compound	space group	method	result
orthorhombic Co$_2$Mn$_3$O$_8$	Pmn2$_1$, no. 31	r²SCAN+U	mean free path at which the normalized cumulative κ$_{ph}$ reaches 0.5 at room temperature in r²SCAN+U BTE calculations 80.3 nm; Γ$_{4ph}$/Γ$_{total}$ of heat-carrying phonons at room temperature (r2SCAN+U, BTE) 3.8 %
monoclinic Ni$_2$Ge$_3$O$_8$	C2/m, no. 12	r²SCAN+U	mean free path at which the normalized cumulative κ$_{ph}$ reaches 0.5 at room temperature in r²SCAN+U BTE calculations 102.4 nm; Γ$_{4ph}$/Γ$_{total}$ of heat-carrying phonons at room temperature (r2SCAN+U, BTE) 3.1 %
tetragonal K$_2$NiO$_2$	I4/mmm, no. 139	r²SCAN+U	mean free path at which the normalized cumulative κ$_{ph}$ reaches 0.5 at room temperature in r²SCAN+U BTE calculations 12.3 nm; Γ$_{4ph}$/Γ$_{total}$ of heat-carrying phonons at room temperature (r2SCAN+U, BTE) 19.0 %
triclinic MgV$_5$O$_{12}$	P1, no. 1	r²SCAN+U	mean free path at which the normalized cumulative κ$_{ph}$ reaches 0.5 at room temperature in r²SCAN+U BTE calculations 9.5 nm; Γ$_{4ph}$/Γ$_{total}$ of heat-carrying phonons at room temperature (r2SCAN+U, BTE) 27.4 %
trigonal BaSrFe$_4$O$_8$	P$\bar{3}$1m, no. 162	r²SCAN+U	mean free path at which the normalized cumulative κ$_{ph}$ reaches 0.5 at room temperature in r²SCAN+U BTE calculations 7.7 nm; Γ$_{4ph}$/Γ$_{total}$ of heat-carrying phonons at room temperature (r2SCAN+U, BTE) 22.7 %
NiSO4	Cmcm	r²SCAN+U	mean free path at which the normalized cumulative κ$_{ph}$ reaches 0.5 at room temperature in r²SCAN+U BTE calculations 26.9 nm; Γ$_{4ph}$/Γ$_{total}$ of heat-carrying phonons at room temperature (r2SCAN+U, BTE) 7.4 %; enhancement of lattice thermal conductivity by isotopic purification at room temperature (r2SCAN+U) 1.8 %
tetragonal SrCuF$_4$	I4/mcm, no. 140	r²SCAN+U	mean free path at which the normalized cumulative κ$_{ph}$ reaches 0.5 at room temperature in r²SCAN+U BTE calculations 19.2 nm; Γ$_{4ph}$/Γ$_{total}$ of heat-carrying phonons at room temperature (r2SCAN+U, BTE) 15.7 %
triclinic Mn$_5$OF$_{11}$	P1, no. 1	r²SCAN+U	mean free path at which the normalized cumulative κ$_{ph}$ reaches 0.5 at room temperature in r²SCAN+U BTE calculations 11.7 nm; Γ$_{4ph}$/Γ$_{total}$ of heat-carrying phonons at room temperature (r2SCAN+U, BTE) 14.2 %
orthorhombic ZnFeF$_4$	Cmmm, no. 65	r²SCAN+U	mean free path at which the normalized cumulative κ$_{ph}$ reaches 0.5 at room temperature in r²SCAN+U BTE calculations 13.9 nm; Γ$_{4ph}$/Γ$_{total}$ of heat-carrying phonons at room temperature (r2SCAN+U, BTE) 13.9 %
monoclinic Ba$_2$SrY$_2$Cu$_2$PtO$_{10}$	C2/m, no. 12	r²SCAN+U	mean free path at which the normalized cumulative κ$_{ph}$ reaches 0.5 at room temperature in r²SCAN+U BTE calculations 23.7 nm; Γ$_{4ph}$/Γ$_{total}$ of heat-carrying phonons at room temperature (r2SCAN+U, BTE) 6.9 %
orthorhombic V$_2$SiO$_5$	Fddd, no. 70	r²SCAN+U	mean free path at which the normalized cumulative κ$_{ph}$ reaches 0.5 at room temperature in r²SCAN+U BTE calculations 19.4 nm; Γ$_{4ph}$/Γ$_{total}$ of heat-carrying phonons at room temperature (r2SCAN+U, BTE) 6.9 %
rhombohedral MgMn(CO$_3$)$_2$	R$\bar{3}$, no. 148	r²SCAN+U	mean free path at which the normalized cumulative κ$_{ph}$ reaches 0.5 at room temperature in r²SCAN+U BTE calculations 17.7 nm; Γ$_{4ph}$/Γ$_{total}$ of heat-carrying phonons at room temperature (r2SCAN+U, BTE) 9.2 %